PBEsol gives Rb4GeS4 in P-43m (-3% biaxial strain in the (001) plane) an average electron effective mass of 0.44 m0.
PBE+D3(BJ) gives sodium tetrachloroindate (NaInCl4) in C2/m an average electron effective mass of 0.54 m0.
TPSS predicts that AgLi3C2O6 in C2/m (at 12 GPa) has an average electron effective mass of 0.94 m0.
PBE gives SiGe5N8 in Pm (+1.6% uniaxial strain along [010]) an average electron effective mass of 0.27 m0.
AM05 predicts that Ti2ZrPb3O9 in P4/mmm has an average electron effective mass of 0.74 m0.
PW91 gives Mg4SnSiO8 in C2/m an average electron effective mass of 0.34 m0.
LDA predicts that ZnAlInO4 in R3m has an average electron effective mass of 0.26 m0.
vdW-DF2 gives AlGa5P5As in Cm (remark: doubtful) an average electron effective mass of 0.26 m0.
PBE predicts that Al3GaO6 in R3 has an average electron effective mass of 0.37 m0.
PBEsol predicts that AlGa6InN8 in Cm has an average electron effective mass of 0.17 m0.
PBEsol predicts that Sc2InGa3N6 in Pm (+2% biaxial strain in the (001) plane, other dimensions held) (remark: doubtful: the gap is so narrow that the bands may be inverted) has an average electron effective mass of 0.23 m0.
PBE predicts that Ca2Mg4SbBi3 in Cm (remark: doubtful) has an average electron effective mass of 0.06 m0.
WC+SOC predicts that a sheet of YTeI has an average electron effective mass of 0.61 m0.
r²SCAN+D3(BJ) predicts that Sn4Se5S3 in Cm (+1% uniaxial strain along [100], other dimensions held) has an average electron effective mass of 0.37 m0.
PBE+D3(BJ) predicts that bismuth selenoiodide (BiSeI) in Pnma (on the lattice of BiSI) has an average electron effective mass of 0.24 m0.
PBE gives antifluorite beryllium carbide (-0.75% uniaxial strain along [111]) an average electron effective mass of 0.30 m0.